wurtzite GaN (P63mc), Li on Ga's site next to a vacancy of N, charge 0, spin 1/2, about Cs symmetry, nucleus: Ga with 4 N at 1.93 to 1.99 Å, 5.27 Å from the atom with the most spin, mean of 2 alike by r²SCAN on HSE06 geometries (remark: this charge is never the stable one; rough, as it's sensitive to the k-mesh; the isotropic part lacks core polarization; in a test radical the isotropic part was over 25% off the all-electron value) → isotropic hf interaction constant a of ⁶⁹Ga 28.8 MHz, Ga-69 dipolar hyperfine constant A_dip (A∥ = A_iso + 2A_dip) 1.98 MHz
beta-Ga2O3 (C2/m, #12), (Zn_Ga–Ge_Ga) defect complex, charge +1, spin 1/2, on the Ga site with 4 O at a mean 1.84 Å and the Ga site with 4 O at a mean 1.84 Å, about C1 symmetry, nucleus: Ga with 4 O at 1.81 to 1.91 Å, 1.91 Å from the atom with the most spin by r²SCAN on HSE06 geometries (remark: the isotropic part lacks core polarization; in a test radical the isotropic part was over 25% off the all-electron value) → isotropic hf interaction constant a of ⁶⁹Ga -66.1 MHz, Ga-69 dipolar hyperfine constant A_dip (A∥ = A_iso + 2A_dip) -1.18 MHz